ωB97M-V/SMD//B3LYP-D4 predicts that the third transition state in the aqueous cleavage of the Ge-O bond of Ge(OH)3-OGe(OH)3 (a cluster model of GeO2) by water (2 further explicit waters, in pure water, associative path; at this point: Ge-O breaks and 2 H transfers) has a Ge-O Wiberg bond order (bond to the leaving group) of 0.50, an intrinsic atomic orbital charge on the central Ge of 1.72 e and an intrinsic atomic orbital charge on the leaving O of -0.94 e.
ωB97M-V/SMD//B3LYP-D4 gives the second intermediate in the aqueous cleavage of the Ge-O bond of Ge(OH)3-OSiH3 (a cluster model of SiGe's oxide) by HF (4 further explicit waters, etchant at 1 mol/L, associative path; at this point: adduct) a Ge-O Wiberg bond order (bond to the leaving group) of 0.39, an intrinsic atomic orbital charge on the central Ge of 1.77 e, an intrinsic atomic orbital charge on the leaving O of -0.85 e and a Ge-F Wiberg bond order (new bond) of 0.52.
ωB97M-V/SMD//B3LYP-D4 predicts that the fourth intermediate in the aqueous cleavage of the Ge-O bond of GeF3-OSi(OH)3 (a cluster model of a silicate of Ge) by water (3 further explicit waters, in pure water, associative path; at this point: adduct) has a Ge-O Wiberg bond order (bond to the leaving group) of 0.25, an intrinsic atomic orbital charge on the central Ge of 1.82 e and an intrinsic atomic orbital charge on the leaving O of -0.83 e.
ωB97M-V/SMD//B3LYP-D4 gives the intermediate in the aqueous cleavage of the Ge-O bond of Ge(GeH3)(OH)2-OGeH3 (a cluster model of germanium's native oxide) by H3PO4 (3 further explicit waters, etchant at 1 mol/L, associative path; at this point: adduct) a Ge-O Wiberg bond order (bond to the leaving group) of 0.35, an intrinsic atomic orbital charge on the central Ge of 1.31 e and an intrinsic atomic orbital charge on the leaving O of -0.80 e.
ωB97M-V/SMD//B3LYP-D4 predicts that the second transition state in the aqueous cleavage of the Ge-O bond of Ge(OH)3-OSiH3 (a cluster model of SiGe's oxide) by F⁻ (no further explicit waters, etchant at 1 mol/L, associative path; at this point: Ge-O breaks) has a Ge-O Wiberg bond order (bond to the leaving group) of 0.07, an intrinsic atomic orbital charge on the central Ge of 1.82 e and an intrinsic atomic orbital charge on the leaving O of -1.12 e.
ωB97M-V/SMD//B3LYP-D4 gives the intermediate in the aqueous cleavage of the Ge-O bond of Ge(OH)3-OSiH3 (a cluster model of SiGe's oxide) by F⁻ (6 further explicit waters, etchant at 1 mol/L, associative path; at this point: adduct) a Ge-O Wiberg bond order (bond to the leaving group) of 0.54, an intrinsic atomic orbital charge on the central Ge of 1.75 e, an intrinsic atomic orbital charge on the leaving O of -1.00 e and a Ge-F Wiberg bond order (new bond) of 0.48.